Rb2LiVSe4 (Fddd, #70) was studied in r2SCAN+rVV10, where its unsigned quadrupole coupling constant (QCC) of Li equals 0.049 MHz, its highest ν_NQR(Li) equals 0.025 MHz, its vanadium electric field gradient (V_zz) equals -0.47 ×10²¹ V/m², its vanadium electric field gradient (EFG) asymmetry parameter equals 0.75, its unsigned quadrupole coupling constant (QCC) of V equals 0.595 MHz and its highest ν_NQR(V) equals 0.120 MHz.
CoNi3Zn (P2_1/m, #11) was studied in r2SCAN, where its unsigned quadrupole coupling constant (QCC) of Zn equals 0.456 MHz and its highest ν_NQR(Zn) equals 0.128 MHz.